formula; symmetry; system; theory; result
B19′ TiNi; -; ε_biax = -3% in the (010) plane; DFT (r2SCAN); "density of states within about 0.2 eV of the Fermi level 0.529 states/eV per atom; mean Fermi velocity 2.225 10⁵ m/s; energy relative to the unstrained cell 16.15 meV/atom; mean in-plane stress, positive in tension -6.915 GPa"
SiC; Pmma, No. 51; -; LAK; "density of states within about 0.2 eV of the Fermi level 0.168 states/eV per atom; mean Fermi velocity 8.481 10⁵ m/s"
Co2PtNiSi4; Pm; -1% biaxial strain in the (001) plane; DFT (PBE); "density of states within about 0.2 eV of the Fermi level 0.309 states/eV per atom; energy relative to the unstrained cell 2.539 meV/atom; mean in-plane stress, positive in tension -3.278 GPa"
InTe; Fm-3m, No. 225; -; PBE+D3(BJ); "density of states within about 0.2 eV of the Fermi level 0.470 states/eV per atom; mean Fermi velocity 9.806 10⁵ m/s"
Ag2ZrBaSb4; P4mm, No. 99; -; DFT (LDA); density of states within about 0.2 eV of the Fermi level 0.371 states/eV per atom
cubic double perovskite OsCaBa2O6; -; ε_biax = +2.25% in the (111) plane; DFT (r2SCAN); "density of states within about 0.2 eV of the Fermi level 0.444 states/eV per atom; spin polarisation near the Fermi level 100 %; largest spin moment on one atom 0.960 μB"
BaAl2; Fd-3m; on the lattice of CaAl2; DFT (r2SCAN); "density of states within about 0.2 eV of the Fermi level 0.444 states/eV per atom; shear modulus (Hill average) 54.15 GPa; Young's modulus (Hill average) 135.2 GPa; elastic constant C11 158.2 GPa; elastic constant C12 55.25 GPa; elastic constant C44 56.03 GPa"
CuMgPCl; Pmm2, No. 25; under 1.5 GPa pressure; DFT (PBE); "density of states within about 0.2 eV of the Fermi level 0.246 states/eV per atom; mean Fermi velocity 4.733 10⁵ m/s"
TaMoIr2; P4/mmm; -; DFT (r2SCAN); "density of states within about 0.2 eV of the Fermi level 0.644 states/eV per atom; mean Fermi velocity 6.139 10⁵ m/s"
rock-salt LaTe; Fm-3m; -; DFT (PBE); "density of states within about 0.2 eV of the Fermi level 0.727 states/eV per atom; mean Fermi velocity 6.134 10⁵ m/s; Drude plasma energy (mean over directions) 4.799 eV; resistivity times mean free path, ρλ (mean over directions) 13.93 10⁻¹⁶ Ω m²"
MoTiS4; Pm, No. 6; with the lattice vectors of WMoS4; PBE+D3(BJ); density of states within about 0.2 eV of the Fermi level 0.555 states/eV per atom
nickeline (NiAs); P63/mmc, No. 194; uniaxial strain ε = +2.25% along [11-20]; revTPSS; "density of states within about 0.2 eV of the Fermi level 0.602 states/eV per atom; mean Fermi velocity 5.280 10⁵ m/s"